According to GGA-PBEsol, the (100) surface of Co2PtNi4 in Imm2 (6.3 Å film) has a work function of 4.7 eV.

According to DFT-LDA, a (001) film of CaIn2Ir4Ge4 (about 13 Å thick (on the ordered crystal's own axes), with Si for the outermost Ge) has a work function of 4.9 eV.

At the r²SCAN+SOC level, the (100) surface of AuAg2SiSe4 in I-42m (14.4 Å film) shows a work function of 5.9 eV.

According to r²SCAN, PtNi₈(100) surface in I4/mmm, no. 139 (film thickness 15.0 Å) has a work function of 4.3 eV.

According to GGA-PBEsol, a (11-20) film of MgScIr2Ga2 (about 9 Å thick, with In for the outermost Ga) has a work function of 4.2 eV.

According to optB88-vdW, Ta₂Rh(100) surface in I4/mcm, no. 140 (film thickness 12.5 Å) has a work function of 3.8 eV.

According to r²SCAN, Sc₃AgIn₂(110) surface in P4/mmm, no. 123 (film thickness 9.5 Å) has a work function of 3.9 eV.

According to r²SCAN+SOC, Ag₂In(001) surface in Cmcm, no. 63 (film thickness 12.0 Å) has a work function of 4.3 eV.

According to r²SCAN, Mg₂PdGa₃(101̄0) surface in P6₃/mmc, no. 194 (film thickness 13.6 Å) has a work function of 3.9 eV.

According to DFT-LDA, RbFeS₂(001) surface in C2/c, no. 15 (film thickness 7.2 Å) has a work function of 4.7 eV.

At the HSE level, a (110) slab of Hf₂Au₃Cu (approximately 7 Å thick, with Hg on the outermost Au sites) shows a work function of 4.3 eV.

According to GGA-PBEsol, a (001) slab of CrAl₁₂ (approximately 8 Å thick, with Zn on the outermost Al sites) has a work function of 4.2 eV.

At the r²SCAN level, the (100) surface of Sc4CNO2 in I4/mmm (4.5 Å film) shows a work function of 2.1 eV.

According to GGA-PBEsol, LiYCu₂P₂(101̄0) surface in P3̄m1, no. 164 (film thickness 10.2 Å) has a work function of 4.6 eV.

According to GGA-PBEsol, Sc₅IrNi₄(110) surface in P4/mmm, no. 123 (film thickness 6.6 Å) has a work function of 3.8 eV.

At the HSE level, a (110) slab of TiPt (approximately 8 Å thick) shows a work function of 4.3 eV.